First-principles data

Calculations on a N vacancy in c-BN (charge +2, spin 1/2, about Td symmetry, nucleus: B with 4 N at 1.55 to 1.57 Å, 2.57 Å from the atom with the most spin, mean of 12 alike) with r2SCAN on HSE06 geometries (remark: in a test radical the isotropic part was over 25% off the all-electron value) yield a ¹¹B Fermi contact term A_iso of 2.94 MHz and an axial part b of the boron-11 hyperfine tensor (where A∥ = a + 2b) of 0.68 MHz.